{"formula": "FrKCl2", "sg": "R-3m", "xc": "r2SCAN", "computed electronic band gap [eV]": 5.11}
{"formula": "NiSi2", "sg": "Fm-3m", "xc": "GW (G0W0@PBE)", "computed electronic band gap [eV]": 0.00}
{"formula": "Zr4GeSi", "sg": "I422", "case": "-4.5% biaxial strain in the (100) plane", "xc": "AM05", "computed electronic band gap [eV]": 0.00}
{"formula": "AgCuO2", "sg": "Pmmm", "xc": "HSE06", "computed electronic band gap [eV]": 0.00}
{"formula": "halite (common salt)", "xc": "TASK", "computed electronic band gap [eV]": 8.81, "lab value": "band gap = 8.6 eV (298 K)"}
{"formula": "Si", "sg": "Ia-3", "case": "-1.6% biaxial strain in the (001) plane", "xc": "SCAN", "computed electronic band gap [eV]": 0.00, "lab value": "unstrained Si (BC8, Ia-3): band gap = 0.03 eV (direct)"}
{"formula": "NdSeF", "sg": "Cmme", "case": "on the lattice of NdTeF", "xc": "B1WC", "computed electronic band gap [eV]": 1.72}
{"formula": "Pb2CdS3", "sg": "P-3m1", "xc": "HSE06", "computed electronic band gap [eV]": 1.33}
{"formula": "Au4Pd3", "sg": "I4/mmm", "xc": "r2SCAN", "computed electronic band gap [eV]": 0.00}
{"formula": "HfSnO4", "sg": "P-421m", "xc": "HSE06", "computed electronic band gap [eV]": 4.42}
{"formula": "HgZn3S4", "sg": "Cm", "case": "at 2 GPa", "xc": "r2SCANh", "computed electronic band gap [eV]": 2.30}
{"formula": "Cd4SO3", "sg": "Cm", "xc": "vdW-DF-cx", "computed electronic band gap [eV]": 0.00}
{"formula": "VTa2B2", "sg": "P4/mbm", "xc": "HSE06", "computed electronic band gap [eV]": 0.00}
{"formula": "La2NbAsO8", "sg": "I-4m2", "case": "+2% biaxial strain in the (100) plane", "xc": "revM11", "computed electronic band gap [eV]": 11.42}
{"formula": "Ag2CuSiTe4", "sg": "I-42m", "xc": "HSE06", "computed electronic band gap [eV]": 0.00}
{"formula": "CsLiMgTe2", "sg": "C2/m", "xc": "mTASK", "computed electronic band gap [eV]": 4.72}
{"formula": "TaNbB4", "sg": "Pmmm", "case": "1 + 1 superlattice", "xc": "sX-LDA", "computed electronic band gap [eV]": 0.00}
{"formula": "W5Mo4", "sg": "I4/mmm", "case": "-2% biaxial strain in the (100) plane", "xc": "HSE06", "computed electronic band gap [eV]": 0.00}
{"formula": "lanthanum yttriate (LaYO3)", "sg": "P-3m1", "case": "at 7.5 GPa", "xc": "evGW@r2SCAN", "computed electronic band gap [eV]": 6.11}
{"formula": "3R-niobium(IV) selenide", "xc": "r2SCAN", "computed electronic band gap [eV]": 0.00, "lab value": "NbSe2 (trigonal prismatic polymorph): band gap = 0 eV (a metal, no gap)"}
{"formula": "CsK2Br3", "sg": "I4/mmm", "xc": "rev-vdW-DF2", "computed electronic band gap [eV]": 4.04}
{"formula": "HfTi2GeC4", "sg": "P3m1", "xc": "HSE06", "computed electronic band gap [eV]": 1.50}
{"formula": "NbVN2", "sg": "P3m1", "case": "on the lattice of NbAlN2", "xc": "LDA", "computed electronic band gap [eV]": 0.00}
{"formula": "lucabindiite (KAs4O6Cl)", "xc": "r2SCAN", "computed electronic band gap [eV]": 3.92}